Computed values

When Cd on Si's site in alpha-quartz SiO2 [P3221] (in its lowest form at each charge) is calculated with HSEsol (remark: the supercell may bias an open shell's anisotropy; not checked against measurements), the lowest principal value of the elastic dipole (positive if it expands the crystal) (charge -1, Fermi level at the valence band top) is 0.5 eV, the middle principal value of the elastic dipole (positive if it expands the crystal) (charge -1, Fermi level at the valence band top) is 2.8 eV and the highest principal value of the elastic dipole (positive if it expands the crystal) (charge -1, Fermi level at the valence band top) is 10.5 eV.

We ran DFT-HSE06 on the complex formed by an aluminum atom occupying a gallium lattice site and a gallium vacancy in IGZO [P2/m, #10] (Ga and Zn ordered in rows, charge -2, spin 1/2, about Cs symmetry) and found that its net spin on all the Al atoms is -0.01 electrons, its net spin on all the Ga atoms is 0.00 electrons, its net spin on all the In atoms is 0.00 electrons, its net spin on all the O atoms is 1.01 electrons and its net spin on all the Zn atoms is 0.00 electrons.